A Ga atom (with a share of the trapped electrons; neighbours O at 1.86, 1.89 and 1.97 Å; nearest metal Zn at 2.49 Å; 1.37 Å from the defect) at an O vacancy (charge 0; the missing O was bonded to 1 In, 1 Ga and 1 Zn; nearest metals Ga at 1.4 Å, Zn at 1.8 Å, In at 2.2 Å, Zn at 3.0 Å and In at 3.5 Å) in low-density amorphous structure of InGaZnO₄ at 5.24 grams per cubic centimetre was studied in HSE06 ΔSCF on r²SCAN geometries (remark: not checked against measurements; a learned potential made the glass), where its core-level Ga 2p binding-energy shift (relative to its element's mean in the defect-free film) equals -0.70 eV.